First-principles data

Q: What does r²SCAN give for PdSbO4 [Cmmm]?
A: The shear modulus of elasticity is 65 GPa and the modulus of elasticity is 176 GPa.

Q: What does r²SCAN give for Ni4In [I4/m]?
A: The formation energy is 0.0 eV per atom.

Task: estimate the r²SCAN result for the (110) surface of BeTe [F-43m].
Answer: electron affinity (semilocal DFT) 3.05 eV and E_vac − E_VBM (semilocal DFT) 5.43 eV

Q: What does r2SCANh give for triclinic Be16Ge8Si8SbP31 [P1, #1]?
A: The net magnetization is 0.0 μ_B/atom.

Q: What does r²SCAN give for monoclinic NiY5S4 [C2/m, #12]?
A: The incompressibility is 85 GPa.

Q: What does GGA-PBEsol give for cubic Ru2TaSc [Fm-3m, #225]?
A: The shear modulus of elasticity is 109 GPa and the modulus of elasticity is 281 GPa.

Task: estimate the r²SCAN result for the (112) surface of Sc2Mn3Co [Cmcm].
Answer: surface energy per unit area 1.8 J m-2

Task: estimate the r²SCAN result for As at an interstitial site (As_{i}) in tetragonal Ga2Mg6La [P4/mmm, #123].
Answer: E_bind (single As interstitial) 0.27 eV, effective volume of one added arsenic atom 31.7 Å^3 and As-induced change in net cell magnetic moment (one atom added) 0.00 μB

Task: estimate the r²SCAN result for the orthorhombic AlCo2Sc2(001) surface [Immm, #71] (remark: on (001), next to Sc).
Answer: H2 dissociation barrier relative to the adsorbed molecule at the r2SCAN level 0.15 eV and r2SCAN transition-state energy for H2 dissociation 0.00 eV

Task: estimate the r²SCAN result for tetragonal Si2BAs [I-42d, #122].
Answer: incompressibility 113 GPa

Q: What does r²SCAN give for orthorhombic Al3Sr2 [Fdd2, #43]?
A: The formation energy is -0.2 eV per atom.

Task: estimate the r²SCAN result for Sr3FeN3 [P63/m].
Answer: largest atomic magnetic moment 1.69 μB, magnetization 0.00 T, spin polarization ratio at the Fermi energy (absolute value) 0.00 % and ferromagnetic stabilization energy relative to the lowest competing magnetic order -62 meV per magnetic atom

Task: estimate the the study of a defect (r2SCAN, along one configuration coordinate) result for Ag substituting for Cd (AgCd) in tetragonal CdMgSi2As4 [I-4, #82].
Answer: FWHM of the defect emission band at 300 K 0.18 eV

Q: What does HSE give for Ca16Al24Cr3TeO64 [I-4]?
A: The calculated energy band gap is 4.2 eV.

Task: estimate the r²SCAN result for rhombohedral Al4Zr2C5 [R-3m, #166].
Answer: calculated energy band gap 0.0 eV

Q: What does r²SCAN give for P at an interstitial site (P_{i}) in orthorhombic Nb3C [Pmmn, #59] (remark: with one C atom pushed out of its site)?
A: The effective volume of one added phosphorus atom is 17.8 Å^3.

Q: What does r²SCAN give for tetragonal Zn2CuRu [P4/mmm, #123]?
A: The incompressibility is 174 GPa.

Q: What does r²SCAN give for rhombohedral SnInTe2 [R-3m, #166]?
A: The formation energy is -0.3 eV per atom.

Q: What does r²SCAN give for Be35RhO36 [P3m1]?
A: The net magnetization is 0.0 μ_B/atom.

Q: What does r²SCAN give for Pr4CuS3 [I4/mmm]?
A: The average volume per atom is 25 Å³/atom.

Task: estimate the r2SCAN+rVV10 result for Tb2FeRuSi2 [P-4m2].
Answer: formation energy -0.7 eV per atom

Q: What does r²SCAN give for the (001) surface of NiPdGe [Pnma] (no spin)?
A: The work function Φ is 4.5 eV.

Q: What does r²SCAN give for Mn3Ge [Cmcm]?
A: The theoretical density is 6.58 g/cm^3, the E_hull (compound itself excluded from the hull) is 38 meV/atom, the E_coh is 3.51 eV per atom and the DOS(E_F) is 0.47 per eV per atom.

Task: estimate the r²SCAN result for monoclinic barium tellurite (BaTeO3) [P21/m, #11].
Answer: separation between the self-trapped electron level and the bottom of the conduction band 1.33 eV, stabilization energy due to electron self-trapping 0.51 eV and self-trapping energy of a metal- or metalloid-centered electron polaron 0.51 eV